trigonal MoWSSe3 (No. 156), neutral antisite tungsten on the selenium sublattice (site 2 of 3), 24-atom simulation cell, with respect to the elemental phases; DFT-PBE (remark: doubtful: it includes the strain energy of another functional's geometry); E_f: 5.75 eV
tetragonal ZrHf3O8 (No. 121); DFT-HSE06; computed bandgap energy: 6.08 eV
Fe2CoNi (Imm2), (100) surface, 4.9 Å film; DFT-PBE; average nearest-neighbor distance ⟨dNN⟩: 2.415 angstrom; distance between the top and bottom atomic planes of the slab: 3.602 angstrom; minimum atomic pair distance r_min: 2.373 angstrom
ZnSiCS, (11-20) slab, thickness ≈ 8 Å, indices referred to the ordered cell, O substituted for the outermost S; DFT-PBE; electron affinity χ: 3.96 eV
rhombohedral SnSb2S2Te2 (No. 166), (10-11) surface, 3.5 Å slab; DFT-r2SCAN (remark: doubtful: the gap is so narrow that the bands may be crossed or inverted); computed bandgap energy: 0.05 eV
β-MoB2 (No. 166), (11-20) surface, 9.1 Å slab; PBE+rVV10L; D(E) averaged from about 0.2 eV below to about 0.2 eV above EF: 0.439 states/eV per atom
Bi2Te2S, two-dimensional (2D) nanosheet; DFT-PBE; unit-cell edge length a: 4.283 angstrom; average nearest-neighbor distance ⟨dNN⟩: 3.041 angstrom; vertical distance between the top and bottom atoms: 7.093 angstrom; mean S–neighbor distance (6 nearest neighbors): 3.034 angstrom
WC-type NbN (No. 187), (11-20) surface, 8.9 Å slab; DFT (LDA); D(E) averaged from about 0.2 eV below to about 0.2 eV above EF: 0.555 states/eV per atom